{"formula": "baddeleyite-type HfO₂", "case": "substitutional Ta on the Hf site paired with substitutional Si on the Hf site", "xc": "DFT-HSE06", "E_bind (Fermi level at the host's own trapped hole's level, positive = bound) [eV]": 0.11, "E_bind (Fermi level in the middle of the gap, positive = bound) [eV]": 0.38, "E_bind (neutral pair from neutral constituents, positive = bound) [eV]": 0.27}